Formula	Space group	Case	Theory	Remark	Result
tetragonal AlWTa₂	#123	Ge replacing Al, substituted fraction x = 1/8	r²SCAN	-	ΔE_sub 0.3 eV
tetragonal Ni₃Pt₂Fe₃Mn₂	#99	-	PBEsol	not the ground state	ΔHf 0.0 eV atom⁻¹
palladium tetrafluoride	-	Co replacing Pd in a sheet, substituted fraction x = 1/4	MGGAC	-	total spin moment per cell 2.981 μ_B; maximum spin magnetic moment on a single atom 2.747 μ_B
TaMo2MnRu2	I4/mmm	-	MACE-MPA-0 (machine-learned potential)	-	G_VRH 58.31 GPa; aggregate Young's modulus Y (VRH) 161.8 GPa; ω_max(Γ) of the simulation cell 252.6 1/cm; νH 0.387; speed of sound (longitudinal, polycrystalline) 5.176 km s⁻¹; shear sound speed (polycrystalline) 2.220 km s⁻¹